DFT results

Compound & Symmetry & System & Functional & Result \\
\hline
InLu₃Se₅ & No. 11 & (001) slab & r2SCAN+rVV10 & surface energy 0.21 J/m2 \\
CaKP & No. 129 & - & r2SCAN+rVV10 & volume 30.8 Å³/atom \\